{"formula": "Mn4GaSe8", "sg": "F-43m", "xc": "r2SCAN", "average surface energy of the equilibrium crystal shape [J m-2]": 0.21, "ECS flatness": 1, "elongation of the equilibrium morphology": 1, "energy of formation for a particle 5 nanometres in size [eV per atom]": -0.677}
{"formula": "Pb12O17", "sg": "P2/m", "xc": "r2SCAN", "average surface energy of the equilibrium crystal shape [J m-2]": 0.33, "surface area fraction of the dominant form on the equilibrium crystal shape [%]": 40, "ECS flatness": 1.17, "elongation of the equilibrium morphology": 2.37, "ECS sphericity": 0.77, "energy of formation for a particle 5 nanometres in size [eV per atom]": -1.063}